DFT results

chalcopyrite GaAgS<sub>2</sub> (space group No. 122) by Boltzmann equation in r2SCAN → proportion of κ<sub>L</sub> due to wave-like phonon tunnelling at room temperature (Boltzmann equation, r2SCAN) 11.78 %, κ<sub>ph</sub> anisotropy ratio (max/min, 300 K, r2SCAN-BTE) 1.17, minimum over directions of the lattice thermal conductivity κ<sub>l</sub> at room temperature from r2SCAN Boltzmann transport 0.92 W/(m·K), average phonon linewidth-to-frequency ratio at room temperature from the Boltzmann transport equation with r2SCAN 3.58 %, average lattice thermal conductivity at room temperature from the Boltzmann transport equation with r2SCAN 1.02 W/(m·K) [experiment: thermal conductivity = 0.015 W/(cm K), or 1.5 W/(m K) (chalcopyrite)]
Sn5W8O22 (space group P63/m) by Boltzmann equation in r2SCAN → proportion of κ<sub>L</sub> due to wave-like phonon tunnelling at room temperature (Boltzmann equation, r2SCAN) 8.80 %, κ<sub>ph</sub> anisotropy ratio (max/min, 300 K, r2SCAN-BTE) 1.49, minimum over directions of the lattice thermal conductivity κ<sub>l</sub> at room temperature from r2SCAN Boltzmann transport 2.76 W/(m·K), average phonon linewidth-to-frequency ratio at room temperature from the Boltzmann transport equation with r2SCAN 1.62 %, average lattice thermal conductivity at room temperature (r2SCAN) 3.66 W/(m·K)